## beta-Ga2O3 (C2/m), N on O's site next to a vacancy of Ga, charge +3, at a 4-fold site of Ga and a 3-fold site of O, C1 but nearly Cs symmetry
PBEsol at r2SCAN's lattice results
remark: the defect's name may not fit its relaxed structure
average N–O bond length over 3 bonds to the defect N: 1.338 Å